Ru (P6₃/mmc, hexagonal), B-N interstitial pair, 96-atom host supercell by PBEsol on rescaled r²SCAN geometries (remark: not checked against measurements; may not be converged with the cell's size; may not be converged with the k-mesh; only an order of magnitude, with no vibrational entropy) => log10 of the equilibrium association constant K = [XY]/([X][Y]) in dilute solution at 100 °C (pair and free-solute concentrations per host atom) 0.6, log10 of the equilibrium association constant K = [XY]/([X][Y]) in dilute solution at 400 °C (pair and free-solute concentrations per host atom) 0.5